Calculated properties

With r2SCAN meta-GGA, we obtain for Cs₂PdTeSe in Pmc2₁, #26 (remark: doubtful: the cell and its end members may not have kept one structure) an energy of mixing from Cs2PdTe2 and Cs2PdSe2 in the Pbam structure of 6.033 meV/atom.